Calculated properties

low-cristobalite SiO₂(101) with surface Si–CH₃ species at an areal density of 4.9 nm⁻², Cl atom (bonded to Al; one of 3 alike) of intact adsorbed AlCl3, at a coverage of 0.61/nm² by PBEsol ΔSCF on r²SCAN+rVV10 geometries (remark: not checked against measurements) → Cl 2p3/2 binding energy minus that of Cl bonded to Al in gaseous AlCl₃ -2.49 eV